Calculated properties

[r²SCAN+rVV10] cubic GdLiRb2Cl6 (Fm-3m) (remark: the magnetic order is undecided): largest site-resolved magnetic moment = 6.94 Bohr magnetons, saturation magnetisation μ_0M_s = 0.30 T, energy by which FM order is favored over the best competing order = 0.0 meV per magnetic atom
[PBE] hexagonal ZrCl3 (P6_3/mcm): largest site-resolved magnetic moment = 0.07 Bohr magnetons, saturation magnetisation μ_0M_s = 0.01 T, magnitude of the spin polarization at the Fermi level = 18 %, energy by which FM order is favored over the best competing order = 2 meV per magnetic atom